First-principles data

## RuAl (CsCl structure) Σ3 (112)[1-10] STGB containing Ti substituted for Al, segregant areal density 1.15 nm^-2
RPBE results
remark: not checked against measurements
E_seg at the most stable site vs. the same site type in bulk RuAl (negative if bound): -0.10 eV